With r²SCAN, we obtain for the LaMo$_{6}$Te$_{8}$(01$\bar{1}$2) surface in R$\bar{3}$ a surface energy of 0.4 J/m².